hybrid DFT (HSE06) run on Au2Rb2SSe [Amm2] (remark: doubtful: it includes the strain energy of another functional's geometry) finished: mixing energy relative to RbAuS and RbAuSe in the Cmcm structure = 2.078 meV/atom